{"formula": "Cu_i in amorphous AlN", "case": "charge -1, mean over cells' lowest sites", "xc": "DFT (r2SCAN)", "remark": "a learned potential made the glass", "Bader charge of Cu [e]": -0.78, "net spin moment [μB]": 0}
{"formula": "MoI₂ on N/Mo(110) at an N precoverage of 10.7 atoms/nm²", "case": "1.12 nm² cell", "xc": "r2SCAN+rVV10//rev-vdW-DF2", "remark": "the same calculation in rev-vdW-DF2 missed its lab check on clean surfaces; the surface itself rearranges; the layer has a lower arrangement that the search missed", "formation energy (against Mo(s), HI(g) and H2(g)) [eV]": -3.46}
{"formula": "gas-phase dissociative electron attachment e⁻ + CH2tBu → Me2C=CH2 + CH3⁻", "case": "parent molecule: neopentyl radical", "xc": "r2SCAN-D4//ωB97X-D3(BJ)", "remark": "not checked against measurements", "thermochemical threshold energy at 0 K [eV]": 0.97}
{"formula": "the aqueous cleavage of the In-O bond of InF2(H2O)-OIn(OH)2(H2O) (a cluster model of In2O3) by HCl", "case": "3 further explicit waters, etchant at 1 mol/L, its parts already together, a path on which the metal first binds the new group", "xc": "r2SCAN-D4/SMD//B3LYP-D4", "remark": "this method missed its lab check; the metal has fewer neighbors than in many solids, so may react far more easily than its film; the metal may hold too few waters; ωB97M-V's barriers on metals are below measured ones; forms with a further bridge, which can be much lower, were left out", "Gibbs energy barrier at 25 °C (largest rise from the reactants or any minimum reached first) [kJ/mol]": 47.1, "log10 of the Eyring rate per bond in s⁻¹ (25 °C, 1 mol/L of preassociated etchant)": 4.5}
{"formula": "gas-phase dissociation Mo(dmae) → Mo + dmae", "case": "dmae: 2-dimethylaminoethoxo", "xc": "ωB97M-V//ωB97X-D3(BJ)", "remark": "not checked against measurements", "bond dissociation energy at 0 K [eV]": 3.29}
{"formula": "H₃PO₄-mediated Si–N bond cleavage in the Si(NH₂)₂F-NH₂ cluster model of SiN_x in water", "case": "3 further explicit waters, etchant at 1 mol/L, associative path", "xc": "ωB97M-V/SMD//B3LYP-D4", "remark": "this method missed its lab check", "electronic energy of the third intermediate relative to the separated reactants (adduct) [kJ/mol]": -148.1, "electronic energy of the fourth transition state relative to the separated reactants (H transfer) [kJ/mol]": -143.6, "electronic energy of the fourth intermediate relative to the separated reactants (adduct) [kJ/mol]": -176.6, "electronic energy of the fifth transition state relative to the separated reactants (3 H transfers) [kJ/mol]": -161.2, "electronic energy of the fifth intermediate relative to the separated reactants (adduct) [kJ/mol]": -221.2, "electronic energy of the sixth transition state relative to the separated reactants (Si-N breaks) [kJ/mol]": -163.1}
{"formula": "amorphous indium gallium zinc oxide with an atomic ratio of In:Ga:Zn = 2:2:1", "case": "O atom (neighbours Ga at 1.86 Å (which has 5 O), Ga at 1.88 Å (4 O), Zn at 2.13 Å (5 O)), defect-free, quenched sample 2, 1 eV broadening, energy scale calibrated to ZnO's measured peak", "xc": "r2SCAN with a full core hole", "remark": "such values missed their lab check; a learned potential made the glass", "onset of the O K-edge absorption (where the cross-section reaches 0.25 Mb) [eV]": 532.02, "centroid of the O K-edge absorption (over 528 to 548 eV) [eV]": 538.54, "peak energy of the O K-edge absorption (1st of 4 peaks) [eV]": 533.8, "peak energy of the O K-edge absorption (2nd of 4 peaks) [eV]": 536.5, "peak energy of the O K-edge absorption (3rd of 4 peaks) [eV]": 538.4, "peak energy of the O K-edge absorption (4th of 4 peaks) [eV]": 545.8}
{"formula": "O_i near the a-SiO₂/a-InGaZnO₄ interface", "case": "1.6 Å into the amorphous SiO2 from interface 2, bonded to 2 O at charge +2, bonded to 2 Si at charge -2", "xc": "hybrid DFT (HSE06)", "remark": "one site in one model; shallow levels aren't counted; the defect moves or rebonds away from this site", "stable charge with the Fermi level at the VBM of amorphous InGaZnO4 [e]": 0.00, "stable charge with the Fermi level at the CBM of amorphous InGaZnO4 [e]": -2}
{"formula": "gas-phase dissociation TiMeCl2 → TiCl2 + CH3", "xc": "r2SCAN-D4//ωB97X-D3(BJ)", "remark": "not checked against measurements", "bond dissociation energy at 0 K [eV]": 2.51}
{"formula": "ZnO (P63mc) with Al on 2.08% of the Zn sites (8.8×10²⁰ cm⁻³)", "case": "periodic array of neutral dopants, at the undoped r2SCAN lattice, no spin-orbit coupling", "xc": "DFT (r2SCAN)", "remark": "the same calculation in HSE06 missed its lab check", "optical effective mass along c (undoped host with as many electrons in rigid bands) [m_e]": 0.425, "optical effective mass perpendicular to c (undoped host with as many electrons in rigid bands) [m_e]": 0.444}
{"formula": "OH-terminated a-WO₃ (4.1 OH/nm²) as a model for tungsten native oxide", "case": "dicarbonyl(cyclopentadienyl)(ethyl)ruthenium adsorbed, 1.46 nm² cell", "xc": "r2SCAN+rVV10", "remark": "one patch of a glass that a learned potential made", "change in the cell's dipole moment on adsorption (positive if its positive end points outward) [e Å]": 0.40, "zero-point correction to the adsorption energy [eV]": 0.03, "harmonic entropy of adsorption (250 °C, 1 bar) [J/(mol K)]": -195}
{"formula": "2-atom Cu cluster on α-cristobalite SiO₂(101) with 4.9 F per 100 Å²", "case": "lowest heaped or upright form", "xc": "r2SCAN+rVV10", "shortest Cu-Cu distance within the cluster [Å]": 2.18, "shortest distance to a surface O atom [Å]": 2.09, "net Bader charge on the cluster [e]": 0.07, "net Hirshfeld spin moment on the cluster [μB]": 0.0, "adhesion energy against the free cluster frozen in this shape (positive if bound) [eV]": 0.66}
{"formula": "reduced-density amorphous InGaZnO₄ (ρ = 4.75 g cm⁻³)", "case": "O atom (neighbours Ga at 1.84 Å (which has 4 O), Ga at 1.89 Å (4 O), In at 2.25 Å (4 O), Zn at 2.44 Å (4 O); 2.61 Å from the defect) at an O vacancy holding two H (charge 0; as two H on metals; the missing O was bonded to 2 In and 1 Zn; nearest metals In at 2.1 Å, In at 2.5 Å, Zn at 2.5 Å, Zn at 2.6 Å and Zn at 3.7 Å)", "xc": "LAK on r2SCAN geometries", "remark": "such values missed their lab check; a learned potential made the glass", "quadrupole coupling C_Q of ¹⁷O [MHz]": 3.93, "field-gradient asymmetry η": 0.83}
{"formula": "gas-phase dissociation InMe2(Me-amd) → InMe(Me-amd) + CH3", "case": "Me-amd: N,N'-dimethylacetamidinato", "xc": "PBE0-D3(BJ)//ωB97X-D3(BJ)", "remark": "not checked against measurements", "bond dissociation energy at 0 K [eV]": 2.69}
{"formula": "CH₂CH(CH)O on the (211) surface of rhodium", "xc": "RPBE//rev-vdW-DF2", "remark": "the same calculation in rev-vdW-DF2 missed its lab check", "formation energy (against CH4(g), H2O(g) and H2(g)) [eV]": 4.76}
{"formula": "clean (110)-oriented NiAl surface", "case": "O atom (bonded to H and C, and to Al of the surface) of intact adsorbed MeOH, coverage 1.08 per nm²", "xc": "PBEsol ΔSCF on r2SCAN+rVV10 geometries", "remark": "not checked against measurements", "core-level O 1s binding-energy shift (relative to O bonded to H and C in gaseous MeOH, after adding the adsorbate-free surface's work function) [eV]": -0.47}